crystal; system; theory; remark; ¹⁷O quadrupole coupling constant (C_Q) [MHz]; electric field gradient asymmetry parameter
amorphous oxide with a metal composition of In:Ga:Zn = 1:2:1; "O atom (bonded to 1 In and 2 Ga; 2.11 Å from the defect) at interstitial H (charge +1; as a hydroxyl; nearest metals Ga at 2.4 Å, Zn at 2.7 Å, In at 2.7 Å, Ga at 2.8 Å and In at 3.0 Å)"; r²SCAN; "such values missed their lab check; a learned potential made the glass"; 4.59; 0.20